Simulation summary

Q: What does RPBE//rev-vdW-DF2 give for RhCl3 adsorbed on Si-terminated MnP-type RhSi(011) (axes b < a < c) precovered with 20.2 Rh per nm² (1.58 nm² cell) (remark: the same calculation in rev-vdW-DF2 missed its lab check on clean surfaces; an adsorbed state may be short-lived; it may split as it lands)?
A: The adsorption energy ΔE_ads (exothermic negative) is -4.22 eV.

Task: estimate the HISS result for an O vacancy whose neighbors include 2 N in place of 2 O, near the interface of a-ZrO2 on a-Al2O3 (0.1 Å from interface 1 on the amorphous Al2O3 side) (remark: one site in one model; involves a charge at which two N have bonded as N2 or its anion; a nearby site is lower; a lower state of another sort isn't counted; the defect moves or rebonds away from this site; includes a wider rearrangement of the stack; the same calculation in HSE06 missed its lab check).
Answer: (+2/0) charge transition level above the VBM of amorphous ZrO2 3.65 eV

Q: What does ωB97M-V/C-PCM//B3LYP-D4 give for the aqueous reaction H2O + TiF3(NH2) → NH3 + TiF3(OH) (undissociated molecules at 1 mol/L in pure water, no explicit solvent) (remark: checked against only a few measurements)?
A: The Gibbs free energy change for the reaction at 25 °C is -54.3 kJ mol⁻¹.

Q: What does r2SCAN give for S migration by the vacancy mechanism in C [Fd-3m] (path: the lowest for long-range travel, on C's site, paired with a vacancy of C, charge 0) (remark: a rival form or path lies close; this method missed its lab check)?
A: The migration barrier at a hydrostatic volumetric strain of -1.5% is 8.110 eV, the migration barrier at a hydrostatic volumetric strain of +1.5% is 7.673 eV, the Em at -2% biaxial (001) in-plane strain, most favourable orientation is 7.757 eV, the Em at +2% biaxial (001) in-plane strain, most favourable orientation is 6.997 eV, the minimum hopping barrier among orientations at ε = -1% under uniaxial stress σ ∥ [110] is 7.793 eV and the minimum hopping barrier among orientations at ε = +1% under uniaxial stress σ ∥ [110] is 7.760 eV.

Q: What does r2SCAN give for V_O in a-In-Ga-Mg-O (In:Ga:Mg = 1:1:1) (site-averaged) (remark: a learned potential made the glass; not checked against measurements; the RPA puts such levels lower in energy; at some sites another trap is over 1 eV lower)?
A: The (2+/0) CTL below the CBM is 0.13 eV, the thermodynamic transition level ε(+2/0) measured downwards from the CBM, after any downhill hop in each charge state is 0.02 eV and the ε(+2/0) below the CBM, with both charge states at the same site is 0.27 eV.

Task: estimate the LAK on r2SCAN geometries result for an O atom (bonded to 3 In; 3.83 Å from the defect) at an O vacancy with one H 2.1 Å away (charge -1; as H on metal; the missing O was bonded to 3 In; the metals nearest to the vacant site are In at 1.6 Å, In at 1.8 Å, In at 2.1 Å, In at 3.6 Å and In at 3.8 Å) in amorphous form of In2O3 (remark: such values missed their lab check; a learned potential made the glass; it may ionize in a larger cell; metals trap two of the electrons, and in HSE06 such forms are almost never as stable as charge +1).
Answer: ¹⁷O C_Q 4.46 MHz

Q: What does r2SCAN give for Co substituting for Mo at the coincidence interface of tetragonal MoSi2(110) with Si-terminated 3C-SiC(111) (one solute atom per 0.71 nm², matched at 4:9 surface cells, rotated by 0.1°, SiC strained by -2% and -2.3%) (remark: not checked against measurements; an idealized interface, with no sites tried inside the SiC)?
A: The fracture-surface segregation energy of a substitutional solute relative to bulk MoSi2, solute on the MoSi2 side (negative if bound) is -2.32 eV.

Task: estimate the G0W0@ωB97X-D3(BJ)//ωB97X-D3(BJ) result for gaseous HNMe2 (name: dimethylamine).
Answer: ionization energy of occupied level 7, counted from the highest, degenerate levels grouped 16.9 eV

Q: What does rev-vdW-DF2 give for CH4 adsorbed on Si-terminated tetragonal MoSi2(112) precovered with 6.5 CH3 per nm² (1.24 nm² cell) (remark: the surface itself rearranges; the layer has a lower arrangement that the search missed; may include a further rebuilding of the surface)?
A: The C–H bond distance in the adsorbate is 1.10 Å.

Q: What does LAK on r2SCAN geometries give for the F-43m AlP host with zinc incorporated at 3.12% of the aluminum lattice positions (7.6×10²⁰ cm⁻³) (regularly spaced neutral dopants, constrained to the pristine r2SCAN cell, no SO coupling) (remark: not checked against measurements)?
A: The doped-to-undoped band velocity ratio at the Fermi surface, corrected for supercell band folding is 0.97, the Fermi-surface spectral weight of the unfolded band is 77 %, the Zn-derived fraction of the band at the Fermi level EF is 5.8 % and the projected weight of the undoped band on the atom to be replaced, at the Fermi surface is 0.5 %.

Task: estimate the PW6B95-D3(BJ)//ωB97X-D3(BJ) result for the reactant complex of the gas-phase reaction Mo(MeCp)(CO)(NO) + SiH3NHSiH3 → MoH(N(SiH3)2)(MeCp)(CO)(NO) (singlet; second reactant: a molecular model of an imide bridge; surface modeled: silicon nitride) (remark: not checked against measurements).
Answer: relative enthalpy ΔH at 298 K (isolated reactants taken as zero) -158.7 kJ mol⁻¹

Task: estimate the DD-RSH-CAM result for a copper dopant on an indium site in InP (remark: a charge may not be stable; this method missed its lab check on levels).
Answer: full width at half maximum of the emission band at 300 K for hole capture at charge -2 0.24 eV

Task: estimate the r2SCAN+rVV10 result for the reaction O-H* + Si2Cl6 → O-Si(SiCl3)Cl2* + HCl (first ligand exchange; SiCl3 = trichlorosilyl) on hydroxylated MgO(111), with 13.1 bridging OH per nm² (lateral cell size 0.91 nm²).
Answer: change in slab dipole per cell along the outward normal from before to after the step, once any volatile product has left -0.80 e Å

Q: What does PBEsol on HSE06 geometries give for a nitrogen dopant on an oxygen site neighboring a lanthanum dopant on a zirconium site in ordered Hf0.5Zr0.5O2 [No. 7] (polar orthorhombic phase, Hf and Zr in alternate (001) planes, charge +1, spin 1/2, on the O site with 2 Hf and 2 Zr at a mean 2.19 Å, about C1 symmetry, nucleus: O with 2 Zr at 2.01 to 2.24 Å and 1 Hf at 2.10 Å, 2.63 Å from the atom with the most spin)?
A: The Fermi contact hyperfine coupling a_iso of ¹⁷O is -4.94 MHz, the anisotropic part b of the ¹⁷O hyperfine interaction (A∥ = a_iso + 2b) is -5.42 MHz, the e²qQ/h for ¹⁷O is 1.34 MHz and the net spin within the atom's Voronoi cell is 0.035 electrons.

Task: estimate the r2SCAN result for dissolved V in AuAl2 [Fm-3m] (rich limits set by the pure elements or spontaneous vacancies, ignoring other compounds) (remark: this method missed its lab check).
Answer: activation energy for Al-vacancy-mediated diffusion at equilibrium under Au-rich conditions, referenced to the most stable site 2.01 eV and Al-rich equilibrium activation enthalpy of diffusion via V_Al, with its most stable site as the zero of energy 2.74 eV

Q: What does r2SCAN+rVV10 give for the Pt(111)/wz-Al0.67Sc0.33N(0001)/Pt(111) heterostructure under short-circuit conditions (8 cation planes thick, ordered alloy with zigzag chains of the rarer cation, fcc Pt strained to fit the film, abrupt single-domain model, polarized from bottom to top, with one added N atom in the top electrode, one per 55 Å², neutral cell, planes counted from the interface that the polarization points away from) (remark: not checked against measurements)?
A: The g(EF) for cation layer 1 is 0.019 per eV per cation, the g(EF) for cation layer 2 is 0.0025 per eV per cation, the g(EF) for cation layer 3 is 0.00031 per eV per cation, the g(EF) for cation layer 4 is 8.2e-05 per eV per cation, the g(EF) for cation layer 5 is 0.00020 per eV per cation and the g(EF) for cation layer 6 is 0.00064 per eV per cation.

Q: What does r2SCAN+rVV10 give for the band of the antisymmetric B-H stretch of BH2 bonded to two Ge (one mode per cell) at the reacting site after the step BH3(g) → BH2* + H* (at the two atoms of one dimer (bare Ge and bare Ge)) on adsorbate-free Ge(001)-(2x1) (A_cell = 2.6 nm²) (remark: other bonds also changed, which the equation doesn't show; the product may have lower forms)?
A: The avg. bond length (stretching bonds) is 1.201 Å and the Cartesian harmonic force constant k coupling the two atoms along their bond is 20.7 eV/Å².

Q: What does HSE06 (relaxed in HSE06) give for interstitial H in a non-crystalline In-Si-Zn mixed oxide (In:Si:Zn = 3:1:2 by moles of metal) (site-averaged) (remark: a learned potential made the glass; not checked against measurements; the RPA puts such levels lower in energy; some of its traps are shallow in r2SCAN, and may ionise in a larger cell)?
A: The (+/-) CTL below the CBM is -0.51 eV and the thermodynamic transition level ε(+1/-1) measured downwards from the CBM, after any downhill hop in each charge state is -0.51 eV.

Task: estimate the HSE06 at r2SCAN's lattice result for Be on Al's site next to interstitial H in wurtzite AlN [P63mc] (charge 0, C3v symmetry, local vibrational mode: the only one, mainly a stretch of N-H).
Answer: harmonic vibrational frequency 3583 1/cm

Task: estimate the ωB97X-D3(BJ) result for an intermediate of the gas-phase reaction Hf(N(CH3)2)3Cp + cyclo[NHSiH2NHSiH2] → Hf(NHSiH2NHSiH2N(CH3)2)(N(CH3)2)2Cp (singlet, with both the old and the new bonds, off the path; second reactant: a molecular model of a silazane ring of two Si; surface modeled: silicon nitride) (remark: a structure keeps a stray imaginary mode).
Answer: entropy change from the isolated reactants at 298 K and 1 bar -230.6 J/(mol K)

Q: What does optB88-vdW//rev-vdW-DF2 give for the reaction Co(iPr-dad)2* → Co(iPr-dad)* + iPr-dad* on Co/Si-terminated CoSi(100) precovered with 5.1 Cl per nm² (1.56 nm² cell, iPr-dad: 1,4-diisopropyl-1,4-diazabutadiene) (remark: the same calculation in rev-vdW-DF2 missed its lab check on clean surfaces' barriers; the barrier may be far too high, as the path may not begin at the reactant's lowest pose; the surface itself rearranges; the layer rearranges into a higher form than its reference, and a lower one may exist; a lower path may have been missed; DFT didn't follow the whole path)?
A: The transition-state energy relative to the adsorbed reactant is 2.31 eV and the Ea,app (from the gas-phase reactant) is 0.04 eV.

Task: estimate the r2SCAN result for the P6₃mc phase of ZnO with 1.39% of its zinc atoms replaced by arsenic (5.9×10²⁰ cm⁻³) (periodic array of neutral dopants, at the undoped r2SCAN lattice, site symmetry m) (remark: not checked against measurements; another form is close in energy, and other methods may prefer it).
Answer: Δ_SOC(EF − EC) for the undoped host with rigid bands at the same electron concentration n 0.000 eV

Task: estimate the r2SCAN molecular dynamics result for one impact of a neutral 25 eV Ar atom on SiO2 (α-cristobalite) (101) with 4.9 surface Si–H per nm² (normal incidence, aimed 0.1 Å from the highest Si atom, on a line passing 0.68 Å from an H 1.3 Å above the top and 0.10 Å from an Si at the top, slab at 0 K, at the moment of greatest force on the projectile) (remark: the total energy wasn't well conserved; one trajectory, not a mean).
Answer: projectile kinetic energy 4.90 eV

Task: estimate the r2SCAN result for Ru substituting for Si at the (113) twin boundary in C54 TiSi2 (1.4 solute atoms per nm², with a the shortest axis and c the longest) (remark: not checked against measurements).
Answer: segregation energy from the same sort of site in bulk TiSi2 (negative if bound) at the most stable site -2.44 eV